Calculated properties

Within r2SCAN+U shifted to the HSE06 gap, CsFeMo₂O₈ in P3̄ is found to have a static index of refraction (electronic only) of 1.89, an optical permittivity ε_opt of 3.57, a n(589 nm) of 1.94, a zero-frequency electronic birefringence Δn(0) of 0.011, a birefringence (λ = 589 nm) of 0.008 and an Abbe number of 22.
LuRuH₄ in Ama2 was studied in r²SCAN, where its Fermi-level density of states equals 0.10 per eV per atom.
Within r2SCAN + SOC, NaBa₂NpO₆ in Fm3̄m is found to have a spin splitting of the valence band of 0.00 meV, a spin-splitting coefficient αVB of 0.00 eV Å, a spin-splitting energy ΔE (CB) of 0.00 meV and a spin-splitting coefficient αCB of 0.00 eV Å.
Within r²SCAN, La₆GaSi₂ in Immm is found to have a CIELAB lightness of 80, a CIE 1976 a* coordinate of -1, a yellowness (b*) of 2 and a chroma in the CIE L*a*b* colour space of 2.
La₃Ir₃Si in C2/m was studied in r²SCAN, where its bare intraband plasma frequency ħω_p equals 2.24 eV, its unscreened plasma energy (minimum over polarisation directions) equals 1.71 eV, its lowest plasmon excitation energy equals 13.30 eV, its solar absorptance of an opaque sample equals 44 %, its T_vis of a 10 nm film equals 21 % and its energy width ΔE of the hyperbolic window equals 0.00 eV.
Ti₃CuZn₁₂ in P4/mmm was studied in r²SCAN, where its volume equals 14.2 Å3/atom.
Within r2SCAN+U, CuCoAs₂O₇ in P1 is found to have an energy above hull (E_hull) of 34 meV/atom and a D_calc of 4.84 g cm⁻³.
RhSnSbO₆ in P4₂nm was studied in r2SCAN shifted to the HSE06 gap, where its direct optical absorption onset E_onset at 1 μm⁻¹ equals 3.50 eV, its calculated onset–gap separation (E_onset − E_gap) equals 0.85 eV, its direct optical absorption onset E_onset at 10 μm⁻¹ equals 3.99 eV, its 589 nm absorption coefficient due to k-conserving transitions equals 0.00 per μm and its theoretical maximum power conversion efficiency of a 0.5 μm thick solar cell from direct absorption equals 1.7 %.